{"compound": "ordered Ta₀.₂₅Nb₀.₇₅C", "space_group": "Pm3̄m", "system": "neutral C-site vacancy (next to 4 Nb and 2 Ta), vs. pure elements, 32 atoms/cell", "method": "SevenNet-0 (machine-learned potential)", "energy of formation [eV]": 0.26}
{"compound": "ScZrTiAl intermetallic", "space_group": "P4/nmm", "system": "neutral Zr-site vacancy, vs. pure elements, 32 atoms/cell", "method": "r2SCAN+SOC", "energy of formation [eV]": 2.72}
{"compound": "ordered Hf₀.₇₅Zr₀.₂₅O₂", "space_group": "C2/m", "system": "neutral O-site vacancy (site 1 of 3), vs. pure elements, 36 atoms/cell", "method": "GGA-PBEsol", "remark": "doubtful: two programs disagree under PBEsol", "energy of formation [eV]": 6.91}
{"compound": "Cd7SnS2Se6", "space_group": "P1", "system": "neutral Se-on-S antisite (next to 6 Cd), 32-atom cell, from the pure elements", "method": "PET-OMAD-S (machine-learned potential)", "energy of formation [eV]": 0.13}
{"compound": "CaYPd₆ intermetallic", "space_group": "P6̄m2", "system": "neutral Y self-interstitial, vs. pure elements, 24 atoms/cell", "method": "r²SCAN", "remark": "doubtful: the cell, or its vacuum, may be too small for this result", "energy of formation [eV]": 1.78}
{"compound": "Pt₂CuAl intermetallic", "space_group": "P4/mmm", "system": "neutral He interstitial, vs. pure elements, 32 atoms/cell", "method": "BEEF-vdW", "remark": "doubtful: it includes the strain energy of another functional's geometry", "energy of formation [eV]": 4.73}
{"compound": "Ca₃Mg₃In₂ intermetallic", "space_group": "P6̄2m", "system": "neutral Mg on the In site, vs. pure elements, 24 atoms/cell", "method": "PET-OMAD-S (machine-learned potential)", "energy of formation [eV]": 0.91}
{"compound": "Y₃VPd₁₂ intermetallic", "space_group": "P4/mmm", "system": "neutral Pd-site vacancy (site 1 of 5), vs. pure elements, 32 atoms/cell", "method": "r²SCAN", "energy of formation [eV]": 1.70}